{"formula": "Ba2CaAlGe2", "sg": "Ibam", "xc": "r²SCAN", "field gradient Vzz (Ge) [×10²¹ V/m²]": -8.85, "field gradient's asymmetry (Ge)": 0.37, "quadrupole coupling size (Ge) [MHz]": 42.0, "highest NQR line (Ge) [MHz]": 6.92}